DFT results

TiN by DFT-PBE → density of states within about 0.4 eV of the Fermi level 0.397 states/eV per atom
Ge3Si5C5Sn3 [Pm, No. 6] by LAK → energy of formation 0.50 eV per atom
ordered Sn0.5Ge0.5 [P63mc, No. 186], (10-10) surface plane, film thickness: 11.2 Å, termination: H by DFT-r2SCAN → electron affinity 3.82 eV
Pb4Hf2ZrSnO12 [Amm2] by DFT-r2SCAN → energy of formation -2.45 eV per atom
NbYO4 [P2/c, No. 13] by DFT-PBEsol → mean electron mass 1.81 electron masses
Os2ThSi2 [I4/mmm, No. 139], (100) surface plane, thickness t = 4.2 Å by DFT-r2SCAN → work function 4.73 eV
Mg3NF3 [Pm-3m, No. 221], neutral v_{N}, 28-atom host supercell, chemical potentials taken from the elemental phases by DFT-PBEsol → defect formation energy 5.99 eV
ScLa3Ge3 [P-6m2, No. 187], Zr_{Sc}, 1 out of 4 by DFT-r2SCAN → substitution energy 1.01 eV
AlSc3ZnMgO8 [R3m, No. 160] by DFT-PBEsol → energy of formation -3.09 eV per atom
Co3Ge2 [P-6m2, No. 187], (11-20) surface plane, thickness t = 3.9 Å by DFT-PBEsol → work function 4.84 eV
MoTaSTe3 [P3m1, No. 156] by rev-vdW-DF2 → lattice constant a 3.510 Å, lattice constant c 13.62 Å
GeC, neutral C-on-Ge antisite in a sheet, 32-atom cell by HSE06+D3(BJ) → electron affinity 2.94 eV